Simulation summary

PBEsol run on Co4 La1 Y4 (P-3m1) (remark: the magnetic order is undecided) finished: max. atomic moment = 0.42 μ_B, μ_0M_s = 0.06 T, absolute spin polarisation at the Fermi level = 44 %, energy change from FM to the most stable non-FM ordering = 0.0 meV per magnetic atom
r2SCAN+rVV10 run on Br2 Cr1 (C2/m) finished: max. atomic moment = 3.52 μ_B, μ_0M_s = 0.00 T, energy change from FM to the most stable non-FM ordering = -18 meV per magnetic atom